Calculated properties

Hf2Mn3Ga in P63/mmc / r²SCAN / calculated VBM–CBM gap: 0.0 eV
strontium calcium hafnium oxide SrCa3Hf4O12 in Pm, monoclinic, sulfur-for-oxygen substitution (site 4 of 8), 1 in 24 / GGA-PBEsol / calculated width of the largest electronic gap close to EF: 3.841 eV / calculated energy gap between occupied and unoccupied states: 3.841 eV
francium copper sulfide FrCu3S2 in P-3m1, trigonal, neutral sulfur self-interstitial, 36-atom cell, from the pure elements / HSE / defect formation energy: 1.3 eV
VCo3 in Pm-3m, As substituting for V, 1 in 8 / optPBE-vdW / electronic density of states near the Fermi level (within about 0.4 eV): 1.014 states/eV per atom